DFT results

formula  space group  theory  formation energy [eV per atom]  experiment
ditin trisulfide (Sn₂S₃)  P3̄m1, #164  rVV10  -0.51  Sn2S3 (Pnma): formation enthalpy -263.59 kJ/mol (298 K)